According to r²SCAN, Sr₂OTe [P4/nmm] has a lattice thermal conductivity along a at 300 K by the Boltzmann equation in r2SCAN of 4.43 W/(m K), a lattice thermal conductivity along b at 300 K by the Boltzmann equation in r2SCAN of 4.43 W/(m K), a lattice thermal conductivity along c at 300 K by the Boltzmann equation in r2SCAN of 3.01 W/(m K), a free path beyond which half of the heat is carried at 300 K by the Boltzmann equation in r2SCAN of 15.1 nm, a mean lattice thermal conductivity with one isotope of each element at 300 K by the Boltzmann equation in r2SCAN of 4.01 W/(m K) and a share of the heat-carrying phonons' scattering that is by four-phonon collisions at 300 K by the Boltzmann equation in r2SCAN of 15.1 %.